{"compound": "H2O* dissociation to OH* and H* on the Rh(111) surface at a Cp precoverage of 1.9 nm⁻²", "system": "lateral cell area: 1.57 nm²", "method": "rev-vdW-DF2", "remark": "not checked against measurements", "reaction energy (each species adsorbed separately) [eV]": -0.10}